| formula | space group | method | theoretical least direct gap [eV] |
|---|---|---|---|
| Bi2O2IBr | #99 | HSE06 | 2.81 |
| BiF3 | Fm-3m | HSE06 | 5.96 |
| YInSe2 | #166 | HSE06 | 2.06 |
| CsLuHf2O6 | #71 | r2SCAN+rVV10 | 4.83 |